Simulation summary

| Formula | Space group | Case | Functional | γ_surf [J m⁻²] |
|---|---|---|---|---|
| KMg12O10F5 (001) | P4/mmm, tetragonal | another termination | r²SCAN | 0.86 |